{"formula": "HfCo4Zn8 intermetallic", "sg": "C2/m", "case": "neutral H interstitial defect, supercell size: 26 atoms, reference: pure elements", "xc": "hybrid DFT (HSE06)", "remark": "doubtful: it includes the strain energy of another functional's geometry", "formation energy [eV]": -0.26}
{"formula": "mercury indium lead chloride HgIn2PbCl4", "sg": "C2/m", "case": "(010) surface, t_film = 4.3 Å", "xc": "hybrid DFT (HSE06)", "electron affinity [eV]": 2.57}
{"formula": "YCu2Bi2Te2O4", "sg": "I4/mmm", "case": "neutral Bi vacancy, supercell size: 33 atoms, reference: pure elements", "xc": "r²SCAN+D3(BJ)", "formation energy [eV]": 5.06}
{"formula": "Pt2Ni2Cu5Al intermetallic", "sg": "C2", "case": "(100) surface, t_film = 8.4 Å", "xc": "hybrid DFT (HSE06)", "remark": "doubtful: it includes the strain energy of another functional's geometry", "surface energy [J/m²]": 1.51}
{"formula": "scandium gallium aluminum nitride ScGa2AlN4", "sg": "Amm2", "case": "neutral Al vacancy, 32-atom simulation cell", "xc": "DFT (r2SCAN)", "net spin moment of the cell [μB]": 3, "largest spin moment on one atom [μB]": 0.608}
{"formula": "Y3Rh2Sn intermetallic", "sg": "P4/mmm", "xc": "DFT (PBEsol)", "remark": "without LO-TO splitting", "highest zone-center phonon frequency [cm⁻¹]": 195}
{"formula": "Ge7Si4C", "sg": "Cm", "case": "neutral Ge vacancy (site 6 of 7), supercell size: 36 atoms, reference: pure elements", "xc": "DFT (PBEsol)", "formation energy [eV]": 2.62}
{"formula": "barium palladium oxide BaPdO3", "sg": "P63mc", "xc": "hybrid DFT (HSE06)", "computed smallest direct gap [eV]": 3.660}
{"formula": "indium gallium aluminum arsenide In3Ga2AlAs6", "sg": "P2", "case": "substitutional Pb on the In site (site 2 of 2), 1 out of 6", "xc": "DFT (r2SCAN)", "remark": "doubtful", "substitution energy [eV]": 1.42}
{"formula": "samarium thallium telluride SmTlTe2", "sg": "R-3m", "case": "(11-20) surface, t_film = 4.5 Å", "xc": "MACE-MPA-0 (machine-learned potential)", "surface energy [J/m²]": 0.31}
{"formula": "In2GeSiO7", "sg": "Cm", "case": "substitutional Pb on the In site, 1 out of 6", "xc": "DFT (PBEsol)", "substitution energy [eV]": 2.15}
{"formula": "Ge2Si", "sg": "Pmm2", "xc": "DFT (r2SCAN)", "lattice constant a [Å]": 3.951, "lattice constant b [Å]": 3.956, "lattice constant c [Å]": 16.75}
{"formula": "Hf2GaAs3", "sg": "P-4m2", "case": "Al substituting for Ga, 1 in 8", "xc": "HLE17", "density of states within about 0.4 eV of the Fermi level [states/eV per atom]": 0.393}
{"formula": "barium zinc antimonide BaZn2Sb2", "sg": "P4/nmm", "case": "(100) surface, t_film = 10.1 Å", "xc": "DFT (r2SCAN)", "mean distance to the nearest neighbour [Å]": 2.870, "distance between the film's outermost nuclei [Å]": 7.937, "shortest distance between two atoms [Å]": 2.722}
{"formula": "PdNi intermetallic", "case": "(11-20)-oriented film, roughly 8 Å in thickness, outermost Pd sites occupied by Pt", "xc": "DFT (PBEsol)", "work function [eV]": 5.18}
{"formula": "Ti4CO5", "sg": "P-1", "case": "neutral O vacancy (site 1 of 3), 30-atom cell", "xc": "DFT (PBEsol)", "density of states within about 0.4 eV of the Fermi level [states/eV per atom]": 0.380}
{"formula": "La5Ga2 intermetallic", "sg": "C2/c", "case": "(100) surface, t_film = 8.0 Å", "xc": "r²SCAN+D3(BJ)", "surface energy [J/m²]": 1.00}
{"formula": "SrSbS2I", "sg": "P21/m", "case": "(110) surface, 12.6 Å film", "xc": "hybrid DFT (HSE06)", "remark": "doubtful: the cells may differ in a second way, such as a distortion that only some of them made, so their differences needn't come from the stated change", "surface energy [J/m²]": 0.10}
{"formula": "Mg2WPd9", "sg": "P4/mmm", "case": "neutral Pd-on-W antisite, 48-atom cell", "xc": "DFT (r2SCAN)", "mean outward shift of the defect site's first shell of neighbours [Å]": 0.051, "largest shift of a host atom [Å]": 0.055}
{"formula": "WPtAl", "sg": "I-4m2", "case": "Cd substituting for Al (next to 6 Pt and 6 W), 1 in 8", "xc": "hybrid DFT (HSE06)", "substitution energy [eV]": 2.13}
{"formula": "BaNaSF", "sg": "P4/nmm", "xc": "hybrid DFT (HSE06)", "computed band gap [eV]": 4.34}
{"formula": "indium gallium aluminum arsenide InGa3Al4As8", "sg": "Pm", "case": "neutral As vacancy (site 6 of 8), supercell size: 64 atoms, reference: pure elements", "xc": "DFT (r2SCAN)", "formation energy [eV]": 4.59}
{"formula": "Sc2InGa2N5", "sg": "C2/m", "case": "(010) surface, 9.0 Å film", "xc": "hybrid DFT (HSE06)", "electron affinity [eV]": 2.19}
{"formula": "Ti4AuZn intermetallic", "sg": "P4/mmm", "case": "(110) surface, t_film = 4.2 Å", "xc": "hybrid DFT (HSE06)", "work function [eV]": 4.12}